monoclinic ZrO2(-111), hydroxylated (4.5 bridging OH per nm²), reaction OH* + aniline → NHPh* + H2O, A = 1.33 nm² per cell | r²SCAN+rVV10 | length of the new Zr-N bond in the product 2.18 Å